Computed values

compound; space group; case; method; remark; result; measured
BaCo3Cu2; P6/mmm; -; DFT (r2SCAN); -; "electronic DOS in a window of about ±0.2 eV centered on the Fermi energy 0.573 states/eV per atom; electron spin polarization in an energy window around EF -52.89 %; Voigt–Reuss–Hill shear modulus 30.44 GPa; VRH Young's modulus 81.95 GPa; elastic modulus C11 127.3 GPa; elastic modulus C12 85.43 GPa"; -
Ni7Cu3; C2/m; -; MACE-MPA-0 (machine-learned potential); without LO-TO splitting; highest optical phonon frequency at Γ 259 1/cm; -
Pt6GeSi2; Fmmm; +1.6% biaxial strain in the (001) plane; DFT (LDA); -; electronic DOS in a window of about ±0.2 eV centered on the Fermi energy 0.266 states/eV per atom; -
MnSnSe4; P2/m; spins up-down-up-down; hybrid DFT (HSE06); -; net magnetic moment μ 0.00 μB/atom; -
CuAl2O4; Fd-3m; +1% uniaxial strain along [001]; HSE12; -; net magnetic moment μ 0.14 μB/atom; -
SrYF5; C2/c; -; BLYP; doubtful: it includes the strain energy of another functional's geometry; formation enthalpy -4.27 eV atom⁻¹; -
BaLaAgSe3; P2_1/m; -; vdW-DF2; -; "strong optical absorption onset E_onset at 10 μm⁻¹ 2.511 eV; reflectance at 589 nm 27.16 %; n at 589 nm 3.161; extinction coefficient κ (λ = 589 nm) 0.210; n at 193 nm 1.663; extinction coefficient κ (λ = 193 nm) 2.013"; -
CaRhIn; Pnma; -; DFT (r2SCAN); -; formation enthalpy -0.61 eV atom⁻¹; -
ScTiPbN; P-3m1; -; SCAN+rVV10; -; atomic volume 16.1 Å^3/atom; -
AgCu7; Fm-3m; -; N12; -; "electronic DOS in a window of about ±0.2 eV centered on the Fermi energy 0.301 states/eV per atom; Voigt–Reuss–Hill shear modulus 50.28 GPa; VRH Young's modulus 133.6 GPa; elastic modulus C11 165.8 GPa; elastic modulus C12 111.9 GPa; elastic modulus C44 76.23 GPa"; -
CaGaSn; P6_3/mmc; -; DFT (r2SCAN); -; atomic volume 25.6 Å^3/atom; -
CsKTeSe; P3m1; -; DFT (LDA); -; effective mass of electrons 0.24 m_e; -
TiPdAu; I4mm; -; SOGGA; -; "electronic DOS in a window of about ±0.2 eV centered on the Fermi energy 0.501 states/eV per atom; avg. Fermi velocity vF 3.702 10⁵ m/s; Voigt–Reuss–Hill shear modulus 54.34 GPa; VRH Young's modulus 149.0 GPa; elastic modulus C11 218.0 GPa; elastic modulus C12 202.4 GPa"; -
rutile VO2; P4_2/mnm; -0.75% uniaxial strain along [110]; MACE-MPA-0 (machine-learned potential); -; "E_strain 0.533 meV per atom; tension-positive uniaxial stress -2.220 GPa"; -
PbVF6; R-3m; -; DFT (LDA); -; "electronic DOS in a window of about ±0.2 eV centered on the Fermi energy 0.887 states/eV per atom; electron spin polarization in an energy window around EF 100 %; highest spin moment of any atom 0.924 Bohr magnetons"; -
Mg2SnSiN4; I-42m; -; PBEsol+D3; -; effective mass of electrons 0.24 m_e; -
In5Sb3S; P6_3/mcm; -; DFT (PBEsol); -; electronic DOS in a window of about ±0.4 eV centered on the Fermi energy 0.466 states/eV per atom; -
InAlTe2; I4/mcm; -; SevenNet-l3i5 (machine-learned potential); -; atomic volume 32.5 Å^3/atom; -
Co4VGe; Pmc2_1; -; DFT (r2SCAN); doubtful: the cells may differ in a second way, such as a distortion that only some of them made, so their differences needn't come from the stated change; highest spin moment of any atom 1.181 Bohr magnetons; -
Sc3Al; Pm-3m; -; HSEsol; -; atomic volume 21.4 Å^3/atom; -
CBrN; P4/nmm; -; DFT (LDA); -; calculated lowest direct band-gap energy E_dir 5.344 eV; -
Li3N; P6/mmm; -; DFT (PBEsol); without LO-TO splitting; highest optical phonon frequency at Γ 680 1/cm; -
MnNi3Co2; Amm2; -; DFT (PBEsol); -; atomic volume 10.5 Å^3/atom; -
MnS; P6_3mc; -; LDA+SOC; not the ground state; "electronic DOS in a window of about ±0.2 eV centered on the Fermi energy 0.503 states/eV per atom; highest spin moment of any atom 4.292 Bohr magnetons; maximum absolute site-resolved orbital moment m_orb 0.005 Bohr magnetons"; ordered moment = 5 μB (wurtzite, for Mn)